We ran r²SCAN on Br substituting for O (site 2 of 6) in Sc3ZrO6 (space group P21/m) (1 in 24) and found that its DOS near EF (about ±0.4 eV) is 0.109 states/eV per atom. When the point defect Se(Ga)^0 (site 3 of 4) in Al4Ga4Se7S (space group P3m1) (48-atom cell) is calculated with r2SCAN+D3(BJ), the average outward displacement of the defect's nearest neighbors is 0.307 Å and the maximum host-atom displacement Δr_max is 0.577 Å. We ran HSEsol on the Rh4YMgSb2 (11-20) surface (space group R-3m) (11.1 Å film) and found that its DOS near EF (about ±0.2 eV) is 0.414 states/eV per atom. We ran r²SCAN on the CoRhSrSi2 (100) surface (space group I-4m2) (6.0 Å film) (remark: doubtful) and found that its vacuum work function is 3.65 eV. We ran PET-OMat-S (machine-learned potential) on the Bi2CoHf4 (101) surface (space group I4/mcm) (11.5 Å film) and found that its γ_surf is 1.36 J/m^2. When the ZrHf2Sc3N6 (010) surface (space group C2/m) (9.5 Å film) is calculated with r²SCAN, the γ_surf is 3.20 J/m^2. We ran r2SCAN+D4 on the Ga3ZnCa (100) surface (space group I-4m2) (6.2 Å film) and found that its γ_surf is 1.12 J/m^2. When Zr2SO3I4 (space group P1) is calculated with r2SCAN+D3(BJ), the ΔH_mix relative to ZrS2I2 (P-1) and ZrO2I2 (P-1) is -33.94 meV/atom.